Ti3AlC2 on diamond(111); r2SCAN with HSE06 band edges (remark: this method failed its lab check); n-type Schottky barrier height: 4.35 eV; p-type Schottky barrier height: 0.94 eV
YCu5–AlGaN2(000-1) interface; r2SCAN with HSE06 band edges (remark: this method failed its lab check); n-type Schottky barrier height: 1.72 eV; p-type Schottky barrier height: 2.46 eV